monoclinic Ba₆Y₂Ga₄O₁₅ (space group P2/c, no. 13) by HSE06 → calculated band gap 5.33 eV
monoclinic PON₉ (space group P2₁/c, no. 14) by GW (G₀W₀@r2SCAN) → calculated band gap 7.86 eV
CuAl2S4 (space group Fd-3m) by HSE06 → calculated band gap 0.00 eV
orthorhombic Ca₃Zr₂O₇ (space group Cmcm, no. 63) by QSGW → calculated band gap 7.10 eV
cubic OsSn (space group P2₁3, no. 198) by HSE06 → calculated band gap 0.59 eV
tetragonal FeAu₃ (space group P4/mmm, no. 123) by r2SCAN → calculated band gap 0.00 eV
trigonal KAg₂Cl₃ (space group P-3m1, no. 164) by HSE06 → calculated band gap 3.31 eV
Ba2ZnF6 (space group I4/mmm) by r2SCAN → calculated band gap 5.71 eV
orthorhombic InAsTe (space group Pnma, no. 62) by HSE06 → calculated band gap 0.76 eV
Cd3MnTe4 (space group Pmm2) by HSE06 → calculated band gap 2.01 eV
Y3Cu2 (space group Cmmm) by r2SCAN → calculated band gap 0.00 eV
rhombohedral Mn₂FeTaO₆ (space group R3, no. 146) by HSE06 → calculated band gap 2.88 eV
rhombohedral LaGdO₂ (space group R-3m, no. 166) by HSE06 → calculated band gap 0.00 eV
chalcopyrite copper thiogallate by an optimally tuned hybrid with spin-orbit coupling → calculated band gap 2.33 eV; vs experimental value: band gap = 2.4 eV
trigonal CaCu₂S₂ (space group P-3m1, no. 164) by HSE06 → calculated band gap 2.42 eV
rhombohedral Y₆MoO₁₂ (space group R-3, no. 148) by r2SCAN → calculated band gap 2.63 eV